Simulation summary

triclinic SnGeSi$_{10}$ in P1, neutral vacancy on the Si sublattice (V$_\text{Si}$) (site 7 of 10), 24-atom cell; DFT-PBE; mean outward NN displacement Δr around the defect -0.590 Å; maximum change in position of a host atom 2.355 Å
3C-SiC in F-43m; DFT-PBE; unit-cell parameter a 4.379 Å; volumetric mass density 3.171 g/cm³; avg. NN distance r$_{NN}$ 1.896 Å; smallest separation between two non-hydrogen atoms 1.896 Å [observed: a = 4.359 Å (β (fcc)), density 3.22 g/cm³ (β, X-ray density)]
SnGeO$_4$, free-standing 2D crystal; hybrid DFT (HSE06); conduction band minimum below the vacuum level 5.10 eV
α-gallium fluoride, substitutional Co on the Ga site (Co$_\text{Ga}$), 1 in 8; hybrid DFT (HSE06) (remark: doubtful); calculated largest E$_g$ near the Fermi energy 2.638 eV [observed: undoped GaF3 (rhombohedral, R-3c): band gap 9.6 eV]
LiGaSe2 in R3m, (11-20) surface, 12.2 Å film; r2SCAN+D3(BJ); conduction band minimum below the vacuum level 4.57 eV
monoclinic zirconium diselenide in P2$_1$/c, (100) slab, 6.4 Å film; DFT (LDA) (remark: doubtful: it includes the strain energy of another functional's geometry); surface energy 0.21 J m⁻²
orthorhombic SnSiO$_4$ in Cmmm, (010) slab, 12.7 Å film; DFT (r2SCAN); surface energy 1.40 J m⁻²
L10 NiFe in P4/mmm, (110) slab, 14.0 Å film; WC; net magnetization 1.63 μ_B/atom
CeS in Fm-3m; DFT-PBEsol; mean Fermi speed 1.334 10⁵ m/s
antimony selenide, substitutional Ge on the Sb site (Ge$_\text{Sb}$) (6-fold site) in a sheet, 12.5% Ge; DFT (r2SCAN); calculated largest E$_g$ near the Fermi energy 0.559 eV; calculated ε(lowest unoccupied) − ε(highest occupied) 0.168 eV
rhombohedral lithium hexafluoroarsenate in R$\bar{3}$, substitutional Ru on the As site (Ru$_\text{As}$), 1 in 4; DFT-PBE (remark: doubtful); maximum atom-resolved spin moment 1.559 Bohr magnetons
Cr in Im-3m, (001) surface, 9.8 Å film; MACE-MPA-0 (machine-learned potential); surface energy 3.44 J m⁻² [observed: Cr (bcc, Im-3m): mean surface energy 2.32 J/m² (best value, extrapolated to 0 K)]
orthorhombic Ca$_2$Mg$_2$HfScGe$_4$ in Amm2; DFT-PBE; N(E) within ~0.4 eV of E$_F$ 0.364 states/eV per atom
tetragonal BeSnP$_2$ in I$\bar{4}$2d, (110) slab, 3.8 Å film; HSE06@PBE; calculated minimum direct band gap 2.144 eV
Hf2ZrTiN4 in R3m, neutral Hf vacancy (site 1 of 2), 32-atom cell, from the pure elements; PET-OMat-S (machine-learned potential); defect formation energy 2.34 eV
L12 ZnPt3 in Pm-3m, (111) surface, 9.1 Å film; DFT (LDA) (remark: doubtful: it includes the strain energy of another functional's geometry); surface energy 1.91 J m⁻²
Pt5NiSi3 in Amm2, (010) surface, 16.9 Å film; DFT-PBE; N(E) within ~0.2 eV of E$_F$ 0.244 states/eV per atom
orthorhombic tridymite (silica) in C222$_1$, (110) slab, 4.4 Å film; r2SCAN+rVV10; calculated band gap E$_g$ 6.16 eV [observed: bulk SiO2 (amorphous, fused silica): band gap 9.0 eV (298 K)]
tetragonal Zr$_2$CN in P4/mmm, substitutional Hf on the Zr site (Hf$_\text{Zr}$) (next to 6 C), 16.7% Hf; DFT-PBE; N(E) within ~0.4 eV of E$_F$ 0.256 states/eV per atom
cubic Li$_2$MgSi in P$\bar{4}$3m, neutral vacancy on the Li sublattice (V$_\text{Li}$) (site 2 of 3), 32-atom cell, from the pure elements; PET-OMAD-S (machine-learned potential); defect formation energy 0.66 eV
FeTaSe4 in Cm, sheet, 4 layers; PBE+D3(BJ) (remark: doubtful); N(E) within ~0.2 eV of E$_F$ 0.301 states/eV per atom
rhombohedral aluminum sulfide in R$\bar{3}$c, (10$\bar{1}$0) slab, 7.0 Å film; PW91; calculated band gap E$_g$ 2.23 eV [observed: bulk Al2S3 (P61): band gap 4.1 eV]
rhombohedral arsenic, free-standing 2D crystal, 1 layer; DFT (LDA); calculated band gap E$_g$ 1.40 eV [observed: bulk As (amorphous): band gap 1.18 eV (300 K)]
tetragonal strontium hafnate, substitutional Ni on the Hf site (Ni$_\text{Hf}$), 1 in 8; DFT-PBE; calculated largest E$_g$ near the Fermi energy 2.787 eV; calculated ε(lowest unoccupied) − ε(highest occupied) 0.667 eV [observed: undoped SrHfO3 (cubic perovskite, Pm-3m): band gap 6.1 eV]